First-principles data

compound, system, method, remark, "trap energy E_T − E_V for the +6/+5 transition, with respect to the a-InGaZnO4 valence band [eV]", "trap energy E_T − E_V for the +5/+4 transition, with respect to the a-InGaZnO4 valence band [eV]"
O vacancy decorated with NH near the interface of amorphous SiO2 on amorphous InGaZnO4, 3.3 Å into the a-InGaZnO4 from interface 1, TASK, one site in one model; a metastable level in HSE06; the glass itself may hold the carrier; the passivant doesn't stay bonded at the defect; includes a wider rearrangement of the stack; an unsure charge correction; its depth differs with its charge; the same calculation in HSE06 missed its lab check, 0.17, 0.01